SrCu2Ge2 in I4/mmm, (101) face, top layer Sr, then Cu by r2SCAN -> work function Φ 1.88 eV
Y4Mg2C in Cmmm, (001) face, top layer Y3C, then YMg2 by r2SCAN -> work function Φ 3.25 eV
Sm2Co5Ga2 in R-3m, (10-11) face, top layer Sm, then Co by r2SCAN -> work function Φ 2.86 eV
TiCrP in P-62m, (0001) face, top layer Cr3P2, then Ti3P by r2SCAN -> work function Φ 4.24 eV
ZrNiAl-type YPdAl, (10-10) face, top layer Y, then Pd by r2SCAN -> work function Φ 2.95 eV
orthorhombic Mo2NiB2, (001) face, top layer NiB2, then Mo by r2SCAN -> work function Φ 5.13 eV
CaNbO3 in R3c, (10-11) face, top layer a half layer of O, then O and Ca by r2SCAN -> work function Φ 1.76 eV
LaZn2InAl in I-4m2, (101) face, top layer a half layer of La, then In by r2SCAN -> work function Φ 3.23 eV
L12 NbRu3 in Pm-3m, (110) surface, ending in NbRu over 2 Ru by r2SCAN -> work function Φ 4.14 eV
La3Se4 in I-43d, (100) face, top layer a half layer of La, then 2 Se by r2SCAN+rVV10 -> work function Φ 2.53 eV
FeCo3Al2 in P4/mmm, (110) face, top layer FeCo3Al2, then FeCo3Al2 by r2SCAN -> work function Φ 4.91 eV
antiperovskite La3InO in Pm-3m, (111) face, top layer a half layer of O, then La3In by r2SCAN+rVV10 -> work function Φ 3.26 eV
TaFeGe in Pnma, (101) face, top layer TaGe, then Ta by r2SCAN -> work function Φ 4.33 eV
D019 Ni3Sn, (0001) face, top layer Ni3Sn, then Ni3Sn by r2SCAN -> work function Φ 4.78 eV
fluorite-type PtSn2 in Fm-3m, (110) face, top layer PtSn2, then PtSn2 by r2SCAN -> work function Φ 4.52 eV
Ru2NbAl in Fm-3m, (110) face, top layer Ru2NbAl, then Ru2NbAl by r2SCAN -> work function Φ 4.48 eV
Ti2S3 in C2/m, (010) face, top layer TiS2, then Ti2S2 by r2SCAN -> work function Φ 4.59 eV
Ba19In9N9 in C2/m, (100) face, top layer a half layer of Ba, then BaIn3 by r2SCAN+rVV10 -> work function Φ 2.41 eV
Nb2B3 in Cmcm, (010) surface, ending in Nb over B by r2SCAN -> work function Φ 4.02 eV
Y3Mg3PtZn2 in P-62m, (0001) face, top layer Mg3Zn2, then Y3Pt by r2SCAN -> work function Φ 3.56 eV
Ni3CdN in Pm-3m, (111) surface, ending in N over Ni3Cd by r2SCAN -> work function Φ 5.00 eV
LaIrSi in P2_13, (111) face, top layer 3 La, then 3 Ir by r2SCAN -> work function Φ 2.56 eV
Y3Co11B4 in P6/mmm, (10-11) surface, ending in Co over YCo3B by r2SCAN -> work function Φ 4.07 eV
Cu3Co(PO4)4 in Pm, (010) face, top layer 2 O, then CuCoP2O4 by r2SCAN -> work function Φ 8.23 eV
Ti8CN4 in R-3m, (0001) face, top layer 4 Ti, then 4 N by r2SCAN -> work function Φ 4.86 eV
MnCo2Ga3 in P4/mmm, (001) face, top layer Mn, then Ga by r2SCAN -> work function Φ 3.59 eV
CaAu5 in F-43m, (111) face, top layer a half layer of Au, then 3 Au by r2SCAN -> work function Φ 4.86 eV
CaRh2Sn2 in P4/nmm, (001) face, top layer Rh, then 2 Sn by r2SCAN -> work function Φ 4.25 eV
Mg4PdAu3 in R-3m, (10-11) face, top layer Mg, then Au, Mg and Pd by r2SCAN -> work function Φ 3.59 eV
TaSi2 in I4/mmm, (001) face, top layer Si, then Ta by r2SCAN -> work function Φ 4.15 eV [experimental value: TaSi2 (P6222): work function = 4.71 eV (298 K)]
TiNb3B4 in Pmm2, (100) face, top layer Nb2B2, then TiNbB2 by r2SCAN -> work function Φ 3.57 eV
Ca2RhPtZn in Imm2, (011) face, top layer a half layer of Zn, then Pt by r2SCAN -> work function Φ 3.45 eV